We ran r2SCAN meta-GGA on tetragonal RuIr$_{4}$Ga$_{5}$ (P4/mmm) and found that its calculated E$_{g}$^SOC is 0.00 eV. When tetragonal Au$_{2}$NbAl (P4/mmm) is calculated with r2SCAN meta-GGA, the calculated E$_{g}$^SOC is 0.00 eV. When monoclinic BaAuSnTe$_{3}$ (P2$_{1}$/m) is calculated with HSE06 hybrid DFT, the calculated E$_{g}$^SOC is 0.00 eV. When rhombohedral Hf$_{3}$Mn$_{2}$Co$_{7}$ (R$\bar{3}$m) is calculated with r2SCAN meta-GGA, the calculated E$_{g}$^SOC is 0.00 eV.